Calculated properties

| Compound | Space group | Case | Method | Remark | Result |
|---|---|---|---|---|---|
| BiSbSeTe$_{2}$ | C2/m | 2D sheet, 2 monolayers | rev-vdW-DF2 | - | hole mass (harmonic mean over directions) 0.239 m_e |
| CrCl3 | C2/m | sheet, 2 layers | vdW-DF | doubtful | hole mass (harmonic mean over directions) 2.525 m_e |
| TiSiC$_{2}$ | P6$_{3}$mc | - | PBE | - | hole mass (harmonic mean over directions) 0.622 m_e; shear modulus (Hill average) 77.58 GPa; Young's modulus (Hill average) 203.2 GPa; elastic constant C11 331.1 GPa; elastic constant C12 111.9 GPa |
| Ti2N2O | Cc | - | PBEsol | - | hole mass (harmonic mean over directions) 1.056 m_e; shear modulus (Hill average) 96.90 GPa; Young's modulus (Hill average) 255.1 GPa; Poisson's ratio (Hill average) 0.317; longitudinal speed of sound in a polycrystal 8.945 km/s |
| K$_{2}$H$_{4}$PN | Pm | - | PBEsol | doubtful | hole mass (harmonic mean over directions) 2.704 m_e |
| Ba$_{4}$SnPbO$_{8}$ | Cmmm | - | r2SCAN | doubtful | hole mass (harmonic mean over directions) 1.851 m_e |
| MoW$_{2}$O$_{9}$ | P$\bar{3}$m1 | - | PBEsol | doubtful: the gap is so narrow that the bands may be inverted | hole mass (harmonic mean over directions) 1.681 m_e |
| BiSbS$_{2}$Br$_{2}$ | Pmn2$_{1}$ | - | PBE+D4 | - | hole mass (harmonic mean over directions) 0.836 m_e |
| In2Al3As5 | Imm2 | - | PBEsol | - | hole mass (harmonic mean over directions) 0.357 m_e |
| cubic perovskite RbCaCl$_{3}$ | - | - | LDA | doubtful | hole mass (harmonic mean over directions) 1.512 m_e |
| CaZrO$_{3}$ | P3m1 | - | PBEsol | doubtful | hole mass (harmonic mean over directions) 2.373 m_e |
| Mg2CdHg2S5 | I-4m2 | - | LDA | - | hole mass (harmonic mean over directions) 0.332 m_e; shear modulus (Hill average) 17.27 GPa; Young's modulus (Hill average) 47.57 GPa; elastic constant C11 95.58 GPa; elastic constant C12 43.68 GPa |
| Mg$_{5}$CdSSe$_{2}$Te$_{3}$ | Cm | - | PBE | - | hole mass (harmonic mean over directions) 0.535 m_e; energy of mixing from Cd6SSe2Te3 and Mg6SSe2Te3 in the Cm structure 18.50 meV/atom |
| SnSi$_{2}$Ge$_{3}$ | Imm2 | - | PBE | doubtful: the gap is so narrow that the bands may be inverted | hole mass (harmonic mean over directions) 0.084 m_e |
| Mg$_{2}$Al$_{3}$InS$_{8}$ | R$\bar{3}$m | - | PBE | doubtful | hole mass (harmonic mean over directions) 1.230 m_e |
| Mg4AsBr3Cl2 | P-62m | - | PBEsol | doubtful | hole mass (harmonic mean over directions) 2.630 m_e |
| vacancy-ordered double perovskite Cs$_{2}$TeCl$_{6}$ | Fm$\bar{3}$m | - | r2SCAN | - | hole mass (harmonic mean over directions) 2.109 m_e |
| BiSbP2O8 | Pm | - | PBEsol | - | hole mass (harmonic mean over directions) 0.843 m_e; highest zone-centre vibration of the computed cell 1060 cm⁻¹ |
| NaLiTaNbO$_{6}$ | R3 | - | SCAN | - | hole mass (harmonic mean over directions) 2.829 m_e |
| Sb8Se5S7 | Pm | - | r2SCAN+D3(BJ) | - | hole mass (harmonic mean over directions) 0.673 m_e |
| AgInCl4 | P-1 | - | PBE+D3(BJ) | doubtful | hole mass (harmonic mean over directions) 3.045 m_e |
| ZrSi$_{4}$GeN$_{8}$ | I$\bar{4}$ | - | PBE | doubtful | hole mass (harmonic mean over directions) 2.248 m_e |
| FeC2N2Te2 | C2/m | sheet, 1 layer | LDA | - | hole mass (harmonic mean over directions) 1.400 m_e |
| Ca$_{2}$SbCl | P3m1 | - | PBE+D3 | doubtful | hole mass (harmonic mean over directions) 0.800 m_e |
| YScIn$_{2}$N$_{4}$ | Cm | - | PBE | - | hole mass (harmonic mean over directions) 0.554 m_e |
| Ba3TiMoO8 | R3m | - | PBEsol | doubtful | hole mass (harmonic mean over directions) 5.334 m_e |
| In$_{4}$SeS$_{3}$ | R3m | - | PBE+D3(BJ) | - | hole mass (harmonic mean over directions) 0.193 m_e; shear modulus (Hill average) 16.04 GPa; Young's modulus (Hill average) 40.71 GPa; elastic constant C11 71.71 GPa; elastic constant C12 23.58 GPa; elastic constant C13 14.49 GPa |
| MgZn$_{2}$Cd$_{3}$O$_{6}$ | C2 | - | revPBE+D3(BJ) | - | hole mass (harmonic mean over directions) 0.339 m_e |
| Ge2Se3S | C2 | - | PW91 | doubtful | hole mass (harmonic mean over directions) 0.457 m_e |
| Al$_{2}$TeSe | R3m | - | r2SCAN+rVV10 | - | hole mass (harmonic mean over directions) 0.357 m_e |
| YInO$_{3}$ | Pm | - | PBEsol | doubtful | hole mass (harmonic mean over directions) 1.523 m_e |
| NaLiCu$_{2}$Hf$_{4}$Se$_{10}$ | Amm2 | - | PBE | doubtful | hole mass (harmonic mean over directions) 0.381 m_e |